First-principles data

DFT (r2SCAN) run on RbPtF6 [P-1, No. 2] finished: calculated least direct gap = 0.10 eV, calculated band gap with spin-orbit coupling = 0.20 eV
DFT (r2SCAN) run on NiIr3 [I4/mmm, No. 139] finished: states at Fermi level with spin-orbit coupling = 1.03 per eV per atom, cohesive energy with spin-orbit coupling = 5.93 eV/atom
r2SCAN shifted to the HSE06 gap run on SrHf(BO3)2 [R-3, No. 148] finished: refractive index at long wavelengths = 1.74, electronic permittivity = 3.02, refractive index at 589 nm = 1.76, birefringence at long wavelengths = 0.070, birefringence at 589 nm = 0.073, Abbe number = 61
r2SCAN+rVV10 run on PdPS [Pbcn, No. 60] finished: bulk modulus = 71 GPa